Calculated properties

crystal & symmetry & functional & cell volume per atom [A^3/atom] \\
\hline
CoGaCrO4 (cobalt gallium chromium oxide) & P4_122, tetragonal & r2SCAN+U & 10.3 \\
Ca3AlP3 (calcium aluminum phosphide) & P-1, triclinic & r2SCAN+rVV10 & 25.0 \\
Hf2MnPd intermetallic & Fm-3m, cubic & r2SCAN & 16.8 \\
La3CoSi2 (lanthanum cobalt silicide) & Pnma, orthorhombic & r2SCAN & 25.5 \\
Ag3NbO4 (silver niobium oxide) & C2/c, monoclinic & r2SCAN & 15.4 \\
TiNi9Si2 (titanium nickel silicide) & P4/mmm, tetragonal & r2SCAN & 10.7 \\
YScCu10 intermetallic & Pmmm, orthorhombic & r2SCAN & 14.1 \\
RbTl2F8 (rubidium thallium fluoride) & C2/m, monoclinic & r2SCAN & 14.6 \\